Q: What does r²SCAN give for the Ru_Al defect in Y3Al5O12 garnet (at the 16a Wyckoff position with 6 O nearest neighbours, average distance 1.92 Å) (remark: the spin is unsure)?
A: The local magnetic moment on the Ru atom in charge state 0, within its PAW sphere is 0.86 Bohr magnetons.

Task: estimate the r²SCAN result for the Ru_i defect in polar orthorhombic zirconium dioxide (remark: the spin is unsure; a lower state may be missing; this charge state isn't settled).
Answer: local magnetic moment on the Ru atom in charge state +5, within its PAW sphere 1.86 Bohr magnetons, local magnetic moment on the Ru atom in charge state +4, within its PAW sphere 1.37 Bohr magnetons and local magnetic moment on the Ru atom in charge state +3, within its PAW sphere 0.75 Bohr magnetons